Calculated properties

Formula	Symmetry	Case	Functional	Remark	Result
amorphous Si3N4 with 4.3 NH2 and 4.3 NH per nm²	-	etch step (*N)3SiF + HF(g) + H2O(g) → (*N)2SiF2 + *NH + H2O(g) (HF breaking the Si-N back bond, with H2O as the proton's relay), at the Si that starts bonded to F at 1.61, N at 1.74, N at 1.74 and N at 1.75 Å, whose 1.74 Å bond breaks, 1.16 nm² cell	HSE06-D3(BJ)//r2SCAN+rVV10 with a ωB97M-V cluster correction	r2SCAN+rVV10 missed its lab check on barriers; a higher saddle may lie on the way; a lower path may exist; its edge-sharing tetrahedra may be unusually reactive; one patch of a glass that a learned potential made; one site of one small amorphous model; the surface is metastable, as it has a lower form	energy barrier from the adsorbed reactants to the transition state 2.25 eV
Ta(110) with 0.8×10¹⁴ cm⁻² Cl adsorbed on the terrace	-	etch step *TaCl + *Cl → TaCl2(g) (the Ta is an adatom, and takes Cl from the terrace), 1.23 nm² cell	RPBE//r2SCAN+rVV10	not checked against measurements; its electronic state is in doubt; the open-shell product is less sure	reaction energy with the separated products as the final state 4.27 eV
non-crystalline Ga-Zn oxide of metal composition Ga:Zn = 1:5	-	Zn atom (bonded to 4 O; 3.92 Å from the defect) at interstitial H (charge +1; as a hydroxyl; nearest metals Zn at 2.4 Å, Zn at 2.4 Å, Zn at 2.5 Å, Zn at 2.6 Å and Zn at 2.8 Å)	r2SCAN	such values missed their lab check; a learned potential made the glass; includes a lasting rearrangement of the glass; the sign means little, as η is near 1	electric quadrupole interaction constant C_Q(⁶⁷Zn) 17.9 MHz; asymmetry parameter η of the electric field gradient tensor 0.97
reaction TiCp2* → Ti(Cp)* + (Cp)* on Si-terminated C49-TiSi2(021) (axes a < c < b)	-	-	harmonic transition-state theory on RPBE//rev-vdW-DF2	-	log10 of the site-normalized backward rate constant in s⁻¹ at unit coverages, 300 °C 2.2
silicon nitride cluster model Si(NH2)F2-NHSiH3 in the second intermediate state of its Si–N bond-breaking reaction with aqueous H2F3⁻	-	3 further explicit waters, etchant at 1 mol/L, associative path; at this point: adduct	ωB97M-V/SMD//B3LYP-D4	-	Wiberg index of the scissile Si–N bond to the leaving group 0.80; q_IAO(central Si) 1.96 e; IAO-derived partial atomic charge on the N being displaced -1.20 e
NH3* dissociation into NH2* and H* on Si-terminated NbSi2(10-12) with 5.9 preadsorbed N atoms per nm²	-	1.53 nm² cell	harmonic transition-state theory on rev-vdW-DF2	this method missed its lab check on clean surfaces' barriers; the layer has a lower arrangement that the search missed; the surface itself rearranges; counts from the reactant's rearranged layer; the top may be too high, as its layer is in a higher form than the reactant's; any barrier to entering the layer is left out	log10 of the probability of reaction per impinging gas molecule at 300 °C, provided the layer does not block it -3.1
the third transition state in the aqueous cleavage of the Mo-O bond of MoO2(OH)-OMoO2OH (a cluster model of MoO3) by two HF	-	3 further explicit waters, etchant at 1 mol/L, its parts already together, a path on which the metal first binds the new group; at this point: Mo-O breaks	B3LYP-D4/C-PCM	-	Mo–O(leaving group) distance 3.307 Å; modulus of the imaginary frequency ωi 43 1/cm
an antiparallel bilayer of CdBr2 in AbC AcB stacking	-	sites lettered from the bottom, anions in capitals	HSE06 on r2SCAN+rVV10 geometries	not checked against measurements	theoretical band-gap energy 4.31 eV
InMe3 adsorbed on bare rutile GeO2(110)	-	coverage 0.93 per nm², reacted: split into InC2H6 (on O) and CH3 (on Ge), 1 In-C bond opened	r2SCAN+rVV10	-	QTAIM net charge on the adsorbate's original atoms 0.50 e; vacuum level shift upon adsorption -1.54 eV
ordered Mg0.75Cd0.25Te	P-43m	Mg-site vanadium, an ordered alloy, with the pure elements as reservoirs	HSE06	a hybrid suits this metal reservoir poorly; not checked against measurements	E_form (EF at midgap) 0.93 eV; equilibrium charge state for a mid-gap Fermi level 0.00 e; formation energy at the VBM for charge state +1 -0.03 eV; formation energy at the VBM for charge state 0 0.93 eV
monoclinic hafnium(IV) oxide	-	Si_Hf-Al_Hf complex, charge 0, spin 1/2, about C1 symmetry, nucleus: O with 4 Hf at 2.14 to 2.32 Å, 2.49 Å from the atom with the most spin	r2SCAN on HSE06 geometries	a lower, rearranged state exists; in a test radical the isotropic part was over 25% off the all-electron value	isotropic hyperfine interaction with the oxygen-17 nucleus -16.6 MHz; ¹⁷O dipolar hyperfine coupling T (A∥ = a_iso + 2T) -8.26 MHz
non-crystalline In-Zn oxide of metal composition In:Zn = 1:1	-	O atom (bonded to 2 In and 2 Zn; 3.02 Å from the defect) at an O vacancy (charge +2; the missing O was bonded to 2 In and 2 Zn; nearest metals In at 2.4 Å, In at 2.7 Å, Zn at 2.7 Å, Zn at 2.7 Å and Zn at 2.7 Å)	r2SCAN	not checked against measurements; a learned potential made the glass; without the cell's charged background, about 0.2 eV higher per unit of positive charge; with the core hole its sign may differ	initial-state contribution to the O 1s binding energy shift from the average over O atoms in the defect-free film 0.41 eV; initial-state O 1s core-level binding energy shift relative to the same atom in the defect-free structure 0.21 eV
sp²-hybridized amorphous BN	-	reaction B-N + H2S → B-SH + H-N of one molecule with one B-N bond, at one 1.48 Å bond picked for a low transition state and for a low product, with the attacked B bonded to 3 N, and the leaving N to 3 B at angles of 102° and 143° to the bond, before the molecule comes	r2SCAN+rVV10	the glass is a bond-switching model	Bader charge on B at the site of attack 2.28 e; net atomic charge of the leaving N from Bader analysis -2.26 e
the reaction MoO2I2* → MoO2I* + I* on Mo(111)	-	-	optB88-vdW//rev-vdW-DF2	the same calculation in rev-vdW-DF2 missed its lab check; it probably has a faster way to split	apparent activation barrier, referenced to the gas-phase reactant -6.65 eV
reaction TiO(CH3CH(CH3)O)3* → TiO(CH3CH(CH3)O)2* + CH3CH(CH3)O* on N/Ti-terminated TiN(100)	-	-	optB88-vdW//rev-vdW-DF2	the same calculation in rev-vdW-DF2 missed its lab check	forward activation barrier from the adsorbed reactant 1.42 eV
Al vacancy near the interface of a SiO2 layer on the polar faces of Al0.25Ga0.75N	-	3.9 Å into the Al0.25Ga0.75N from interface 2, the N face, (000-1), of Al0.25Ga0.75N against SiO2, at a site bonded to 4 N	TASK	one site in one model; a metastable level in HSE06; the defect moves or rebonds away from this site; not converged with the cell's size; the same calculation in HSE06 missed its lab check	Et − Ev (+3/+2), Al0.25Ga0.75N 0.74 eV
rearranged form of fluorinated wurtzite ZnO(10-10), with F	-	recoil ejection of F from the surface, kick 25° from the outward normal at a random open azimuth to the F atom, which has 2 F-Zn bonds to the surface and is outermost, 1.34 nm² cell at 0 K, one trajectory after a recoil of 6.659 eV	r2SCAN molecular dynamics	-	out-of-plane kinetic energy of the fluorine atom at 7.88 fs 4.41 eV; out-of-plane kinetic energy of the fluorine atom at 15.56 fs 3.04 eV; out-of-plane kinetic energy of the fluorine atom at 26.23 fs 1.83 eV; out-of-plane kinetic energy of the fluorine atom at 39.03 fs 1.19 eV; out-of-plane kinetic energy of the fluorine atom at 53.66 fs 0.87 eV; out-of-plane kinetic energy of the fluorine atom at 71.94 fs 0.71 eV
TS geometry for migration of atomic boron into the NiAl(100) surface terminated by Al	-	1.5 B atoms/nm², between its most stable site up to 2.15 Å deep and that 2.15 to 4.3 Å deep	rev-vdW-DF2	run without spin, though it may be magnetic	vertical position of B above the clean surface's outermost atoms -2.98 Å; minimum B–Ni interatomic distance 1.92 Å; minimum B–Al interatomic distance 1.98 Å; Bader charge of the boron atom -1.25 e
α-aluminum(III) oxide	R-3c	La_Al-La_Al complex, charge +1, spin 1/2, about C1 symmetry	HSE06	-	spin population summed over all Al atoms -0.01 electrons; spin population summed over all La atoms 0.03 electrons; spin population summed over all O atoms 0.99 electrons
Q³ α-cristobalite SiO2(101) surface (4.9 SiOH nm⁻²)	-	band of the antisymmetric Mo-C stretch of C bonded to Mo and O (mixed with the skeletal bend at C bonded to Mo and O; skeletal bend at Mo bonded to five C and O; 3 modes per cell) at the reacting site after the step Mo(CO)6 → Mo(CO)5* + CO, 1.6 nm² cell	r2SCAN+rVV10	such values missed their lab check in r2SCAN+rVV10; the product may have lower forms; less sure, as it couples to atoms that were held	harmonic wavenumber of the lowest mode in the band 366 1/cm; harmonic wavenumber of the highest mode in the band 394 1/cm
amorphous InGaZnO_x (In/Ga/Zn molar ratio 4/1/1)	-	In atom (bonded to 6 O; to 5 O without the defect; 3.00 Å from the defect) at an O vacancy (charge +2; the missing O was bonded to 3 In; nearest metals In at 2.3 Å, In at 2.5 Å, In at 2.8 Å, In at 3.0 Å and In at 3.1 Å)	r2SCAN	such values missed their lab check, which had only other elements; a learned potential made the glass	C_Q(¹¹⁵In) 304 MHz; asymmetry parameter η of the electric field gradient tensor 0.38
pristine Al(111)	-	ordered monolayer of the phosphonic acid C6H7O3P (R-PO(OH)2 → RPO3* + H2, R = phenyl), 4.84 molecules per nm², 2 per cell	BEEF-vdW on rev-vdW-DF2 geometries	not checked against measurements; a thicker slab binds a little more weakly; the molecules pull a cation off the surface, and may etch it	ΔE_rxn per molecule (vs uncoated surface + gas, negative if favourable) -3.87 eV
aqueous [Ni(NH3)4(H2O)2]³⁺ + e⁻ → [Ni(NH3)4(H2O)2]²⁺	-	-	PBE0-D3(BJ)/SMD//B3LYP-D4 with no outer waters and a literature proton hydration energy	the same calculation in ωB97M-V/SMD missed its lab check; the method's mean absolute error on like measurements is 0.38 V	E° vs SHE 1.88 V
non-crystalline Ga-Zn oxide of metal composition Ga:Zn = 1:1	-	Zn atom (bonded to 4 O; 3.68 Å from the defect) at an O vacancy (charge 0; the missing O was bonded to 3 Ga; nearest metals Ga at 1.6 Å, Ga at 1.7 Å, Ga at 2.4 Å, Zn at 3.0 Å and Zn at 3.4 Å)	r2SCAN	not checked against measurements; a learned potential made the glass; with the core hole its sign may differ	initial-state contribution to the Zn 1s binding energy shift from the average over Zn atoms in the defect-free film -0.02 eV; initial-state Zn 1s core-level binding energy shift relative to the same atom in the defect-free structure 0.13 eV
amorphous InGaZnO_x (In/Ga/Zn molar ratio 1/4/1)	-	O atom (bonded to 2 In and 1 Ga; 3.89 Å from the defect) at an O vacancy holding one H (charge -1; as H on metal; the missing O was bonded to 1 In, 2 Ga and 1 Zn; nearest metals Zn at 2.1 Å, In at 2.2 Å, Ga at 2.2 Å, Ga at 2.8 Å and Zn at 3.1 Å)	r2SCAN	such values missed their lab check; a learned potential made the glass; it may ionize in a larger cell; metals trap two of the electrons, and in HSE06 such forms are almost never as stable as charge +1	¹⁷O QCC (C_Q) 4.89 MHz; asymmetry parameter η of the electric field gradient tensor 0.38
TS geometry for migration of atomic oxygen into the Mo3Si(110) surface terminated by Si	-	the most weakly bound atom of an adsorbed layer of 10.3 O atoms/nm² (7 per cell), with the others left on the surface, between its most stable site up to 2.15 Å deep and that 2.15 to 4.3 Å deep	rev-vdW-DF2	-	maximal host-lattice displacement u_max produced jointly by all O atoms in the cell 0.33 Å; substrate deformation energy per supercell caused by all its O atoms 2.52 eV
zirconium boride	P6/mmm	vanadium interstitial	r2SCAN	-	net Bader charge of vanadium 0.57 e; magnetic moment on the V atom 0 μ_B; defect relaxation volume 21.4 Å3; d_min(V-Zr) 1.90 Å; d_min(V-B) 2.09 Å
amorphous InGaZnO_x (In/Ga/Zn molar ratio 2/3/1)	-	O atom (bonded to 1 In and 2 Zn at 1.92 to 2.06 Å), defect-free, quenched sample 6	HSE06 on r2SCAN geometries	such values missed their lab check; a learned potential made the glass	¹⁷O QCC (C_Q) 3.98 MHz
non-crystalline Ga-Zn oxide of metal composition Ga:Zn = 5:1	-	O atom (bonded to 3 Ga; 3.47 Å from the defect) at an O vacancy holding two H (charge 0; as two H on metals; the missing O was bonded to 2 Ga and 1 Zn; nearest metals Ga at 1.7 Å, Ga at 1.9 Å, Zn at 2.0 Å, Ga at 3.0 Å and Ga at 3.2 Å)	r2SCAN	not checked against measurements; a learned potential made the glass; with the core hole its sign may differ	initial-state contribution to the O 1s binding energy shift from the average over O atoms in the defect-free film 0.17 eV; initial-state O 1s core-level binding energy shift relative to the same atom in the defect-free structure 0.02 eV
amorphous In-Ga-Zn oxide (In:Ga:Zn = 1:3:6)	-	Zn atom (bonded to 4 O; 3.46 Å from the defect) at an O vacancy holding one H (charge +1; as H on metal; the missing O was bonded to 2 Ga and 2 Zn; nearest metals Zn at 1.8 Å, Ga at 1.9 Å, Ga at 2.4 Å, Zn at 2.4 Å and Ga at 3.5 Å)	r2SCAN	not checked against measurements; a learned potential made the glass; without the cell's charged background, about 0.2 eV higher per unit of positive charge; with the core hole its sign may differ	initial-state contribution to the Zn 1s binding energy shift from the average over Zn atoms in the defect-free film 0.01 eV; initial-state Zn 1s core-level binding energy shift relative to the same atom in the defect-free structure 0.04 eV
Sc-V co-doped m-HfO2 (P21/c), 6.25 cat% Sc and 6.25 cat% V	-	stress-free, one quasi-random Hf28Sc2V2O64 cell	r2SCAN+rVV10	-	monoclinic angle 98.9 °; cell volume normalized per cation site 34.00 Å3
amorphous InGaZnO_x (In/Ga/Zn molar ratio 3/1/2)	-	In atom (with a share of the trapped electrons; neighbours O at 2.12, 2.23, 2.33, 2.47 and 2.53 Å; nearest metal In at 3.02 Å; 4.18 Å from the defect) at interstitial H (charge -1; as a hydroxyl; nearest metals Zn at 2.4 Å, Zn at 2.5 Å, Ga at 2.9 Å, Ga at 3.2 Å and In at 3.3 Å)	r2SCAN	not checked against measurements; a learned potential made the glass; it may ionize in a larger cell; metals trap two of the electrons, and in HSE06 such forms are almost never as stable as charge +1; includes a lasting rearrangement of the glass; without the cell's charged background, about 0.2 eV higher per unit of positive charge; with the core hole its sign may differ	initial-state contribution to the In 1s binding energy shift from the average over In atoms in the defect-free film -0.02 eV; initial-state In 1s core-level binding energy shift relative to the same atom in the defect-free structure -0.03 eV